{"formula": "m-hafnium oxide", "case": "vacancy–Nb defect pair (V_O–Nb_Hf), charge -3, spin 1, on the O site with 3 Hf at a mean 2.08 Å, about C1 symmetry, nucleus: Hf with 6 O at 2.06 to 2.36 Å, 2.87 Å from the atom with the most spin", "xc": "PBEsol on HSE06 geometries", "remark": "hardly checked against measurements for such a metal; the ground state is unsure; the isotropic part lacks core polarization", "isotropic ¹⁷⁷Hf hyperfine coupling a [MHz]": 1.29, "axial ¹⁷⁷Hf hyperfine coupling b (A∥ = a + 2b) [MHz]": 2.12}